Q: What does HSE06 give for Ba2CuMoO6 (C2/m)?
A: The theoretical minimum direct energy gap is 3.34 eV.

Q: What does r²SCAN+rVV10 give for Bi2AuCs (P2/m)?
A: The formation energy is -0.3 eV/atom.

Q: What does r2SCAN give for Ag2MgBa2 (C2/m)?
A: The small-sphere absorption in water over the 400–700 nm range is 40 μm²/μm³ and the small-sphere absorption in water over the 700–1350 nm range is 5.8 μm²/μm³.

Q: What does r²SCAN+rVV10 give for In3NaRb2Br6 (C2/m)?
A: The hole effective mass at 16° from the c* axis is 2.2 m_0, the m*_h,b is 4.3 m_0 and the hole mass 16° off the a-axis is 4.5 m_0.

Q: What does r2SCAN give for TaFe4Co (F-43m)?
A: The imaginary dielectric function ε_2 (interband only) at 3 eV is 17 and the imaginary dielectric function ε_2 (interband only) at 5 eV is 10.

Q: What does HSE06 give for V2HfScO6 (P1)?
A: The theoretical minimum direct energy gap is 1.78 eV and the theoretical energy gap including spin-orbit interaction is 1.71 eV.

Q: What does r2SCAN give for LaNiCuAl2 (P4/nmm)?
A: The Cu 3d orbital occupancy per atom is 9.7, the E_F-referenced center of mass of the occupied Cu 3d partial DOS is -3.33 eV, the Al 3p orbital occupancy per atom is 2.3 and the E_F-referenced center of mass of the occupied Al 3p partial DOS is -2.52 eV.

Q: What does r²SCAN+rVV10 give for CdZnTe2 (R3m)?
A: The electron effective mass in the ab plane is 0.11 m_0 and the conduction-band effective mass along c is 0.13 m_0.

Q: What does HSE06 give for cubic InN?
A: The theoretical bandgap energy is 0.5 eV.
When InN (F-43m) is measured, the band gap is 0.61 eV (zincblende, direct).

Q: What does r2SCAN give for LaAu2S4O16 (C2/m)?
A: The size of the S NMR quadrupolar coupling C_Q is 4.88 MHz and the highest nuclear quadrupole resonance frequency of sulfur is 2.52 MHz.

Q: What does r2SCAN give for GaCu2Hf2 (P4/mbm)?
A: The theoretical energy gap including spin-orbit interaction is 0.00 eV.

Task: estimate the r²SCAN+rVV10 result for CdAlSbS (R3m).
Answer: conduction-band effective mass 0.18 m_0

Q: What does r2SCAN give for tetragonal SnP?
A: The Sn 5s orbital occupancy per atom is 1.5, the E_F-referenced center of mass of the occupied Sn 5s partial DOS is -7.14 eV, the Sn 5p orbital occupancy per atom is 2.1, the P 3p orbital occupancy per atom is 3.7 and the E_F-referenced center of mass of the occupied P 3p partial DOS is -3.66 eV.

Task: estimate the r2SCAN result for MgAg5Zn6 (Immm).
Answer: imaginary dielectric function ε_2 (interband only) at 3 eV 8.1 and imaginary dielectric function ε_2 (interband only) at 5 eV 2.7

Task: estimate the r²SCAN with spin–orbit coupling result for Th2N2Po (I4/mmm).
Answer: r2SCAN band gap with spin-orbit coupling 1.17 eV

Q: What does r2SCAN give for AlNi4Sc (F-43m)?
A: The Sc 3d orbital occupancy per atom is 2.0, the E_F-referenced center of mass of the occupied Sc 3d partial DOS is -2.64 eV, the Ni 3d orbital occupancy per atom is 8.9, the E_F-referenced center of mass of the occupied Ni 3d partial DOS is -2.13 eV, the Al 3p orbital occupancy per atom is 2.5 and the E_F-referenced center of mass of the occupied Al 3p partial DOS is -3.87 eV.

Q: What does r2SCAN give for CsOCN (Ima2)?
A: The Cs 5p orbital occupancy per atom is 6.0, the centre of gravity of the occupied Cs 5p states with respect to the top of the valence band is -6.28 eV, the C 2p orbital occupancy per atom is 1.9, the centre of gravity of the occupied C 2p states with respect to the top of the valence band is -3.97 eV, the O 2p orbital occupancy per atom is 4.7 and the centre of gravity of the occupied O 2p states with respect to the top of the valence band is -3.57 eV.

Q: What does r2SCAN give for PdRhNiTi (Pmmm) (remark: metallic, and in good metals electrons carry most of the heat)?
A: The ratio of bulk modulus to shear modulus is 1.99, the speed of sound (longitudinal) is 6.07 km/s, the transverse elastic wave velocity v_t is 3.33 km/s, the mean sound speed is 3.71 km/s, the Debye characteristic temperature is 465 K and the lower limit of lattice thermal conductivity is 1.3 W m⁻¹ K⁻¹.

Q: What does r2SCAN give for AgNi6Fe (P4/mmm)?
A: The product of resistivity and electron mean free path along the least favourable axis is 9.49 ×10⁻¹⁶ Ω m² and the current spin polarisation P is 61 %.

Task: estimate the r2SCAN result for V6CoIr5 (C2/m).
Answer: Fermi-level DOS projected onto V 3d orbitals (per eV per V atom) 0.68, Fermi-level DOS projected onto Co 3d orbitals (per eV per Co atom) 0.43 and Fermi-level DOS projected onto Ir 5d orbitals (per eV per Ir atom) 0.23

Q: What does r²SCAN+rVV10 give for Sr8As2P3 (Cmmm)?
A: The plasma frequency ω_p is 1.39 eV, the root-mean-square Fermi velocity is 3.52 ×10⁵ m/s, the resistivity–mean free path product (ρλ) is 96.2 ×10⁻¹⁶ Ω m², the lowest free-carrier plasma energy is 1.31 eV, the highest plasma frequency ω_p in any direction is 1.45 eV and the ρ_0λ along the best axis is 86.9 ×10⁻¹⁶ Ω m².

Q: What does r²SCAN+rVV10 shifted to the HSE06 gap give for CaAg2C2O6 (P-3)?
A: The photon energy hν at the 1 per micron onset of direct absorption is 4.83 eV, the theoretical absorption edge offset above E_g is 0.89 eV, the photon energy hν at the 10 per micron onset of direct absorption is 6.60 eV, the 589 nm absorption coefficient due to k-conserving transitions is 0.00 per μm and the ideal solar cell efficiency η (thickness L = 0.5 μm, direct absorption) is 0.0 %.

Q: What does r2SCAN give for HfWMn2 (Fm-3m)?
A: The average net Bader charge per Hf atom is 1.38 e, the average net Bader charge per W atom is -0.32 e and the average net Bader charge per Mn atom is -0.53 e.

Task: estimate the HSE06 result for Zn3RbCs4F12 (Im-3m).
Answer: theoretical spin-resolved band gap (one channel) 7.70 eV